Calculated properties

compound & system & method & Al-O bond distance [Å] & shortest Al–C bond length [Å] & Al-C bond length (max) [Å] & bond length between adsorbate Al and surface As [Å] & Δz above the uppermost heavy atom of the adsorbate-free surface [Å] \\
\hline
clean GaAs(110) surface & Al atom (bonded to O and 2 C, and to As of the surface) of intact adsorbed AlMe2(OiPr), coverage 0.74 per nm² & r2SCAN+rVV10 & 1.85 & 1.97 & 1.98 & 2.60 & 1.7 \\